manganese tantalum oxide (Mn₃Ta₂O₈) (I4₁/a, No. 88), temperature: 300 by Boltzmann equation in r²SCAN+U => mean width of the phonons, as a share of their frequency, in r2SCAN+U at 300 K 25.0 %
KHg2AlTe4 (C2221), (010) surface by DFT-r2SCAN => ionization energy 4.70 eV